Calculated properties

r²SCAN ΔSCF predicts that a Pt atom (bonded to 1 O at 2.02 Å and 9 Pt at 2.62 to 3.04 Å; bonded to the added O; 2.3 Å into the electrode from the electrode's outer plane) at interstitial O (2.9 Å into the electrode from the electrode's outer plane) in a stack of amorphous HfO2 between Pt(111) electrodes (remark: atoms' shifts narrowly missed their lab check; one small model of the interface; the stack has a lower, rebuilt form; includes a wider rearrangement of the stack) has a Pt 4f XPS chemical shift from the mean line of the electrode interior in the defect-free stack of 0.48 eV.